Simulation summary

With r²SCAN, we obtain for monoclinic CaPbGeO5 in C2/c, #15 a volumetric mass density of 6.08 g/cc and a cohesive energy (E_coh) of 4.82 eV/atom. Calculations on tetragonal Y3Ru2Hg in P4/mmm, #123 with r2SCAN+rVV10 yield an atomic volume of 21.2 Å³ per atom. With r²SCAN, we obtain for trigonal MgZnO2 in P3m1, #156 a calculated VBM–CBM gap of 2.31 eV. In the lab, Mg0.5Zn0.5O (alloy) shows a band gap of 4.5 eV (film). Calculations on the trigonal SrIr2O6(0001) surface in P-31m, #162 with r²SCAN yield a surface energy γ of 0.88 J m-2. With r2SCAN+U, we obtain for the monoclinic LiWP2O7(001) surface in C2, #5 a surface energy γ of 1.14 J m-2. With r²SCAN, we obtain for orthorhombic CdSO4 in Cmcm, #63 a lattice thermal conductivity along the a axis at 300 K from the Boltzmann transport equation with r2SCAN of 2.73 W m-1 K-1, a κL along b at 300 K (r2SCAN, phonon BTE) of 1.32 W m-1 K-1, a c-axis lattice thermal conductivity at 300 K from the Boltzmann transport equation with r2SCAN of 1.82 W m-1 K-1, a MFP below which phonons contribute 50% of κ_lat at 300 K (r²SCAN, BTE) of 5.6 nm, an isotope-pure κph at T = 300 K, averaged over directions (BTE, r2SCAN) of 1.96 W m-1 K-1 and a four-phonon contribution to the total scattering rate of heat-carrying phonons at 300 K (BTE, r2SCAN) of 30.0 %. With r²SCAN, we obtain for triclinic Lu4Zr3O12 in P-1, #2 a lattice thermal conductivity along the a axis at 300 K from the Boltzmann transport equation with r2SCAN of 4.74 W m-1 K-1, a κL along b at 300 K (r2SCAN, phonon BTE) of 5.43 W m-1 K-1, a c-axis lattice thermal conductivity at 300 K from the Boltzmann transport equation with r2SCAN of 4.35 W m-1 K-1, a MFP below which phonons contribute 50% of κ_lat at 300 K (r²SCAN, BTE) of 55.1 nm, an isotope-pure κph at T = 300 K, averaged over directions (BTE, r2SCAN) of 4.93 W m-1 K-1 and a four-phonon contribution to the total scattering rate of heat-carrying phonons at 300 K (BTE, r2SCAN) of 7.6 %. With r²SCAN, we obtain for Na4AgF5 in Immm a K0 of 57 GPa.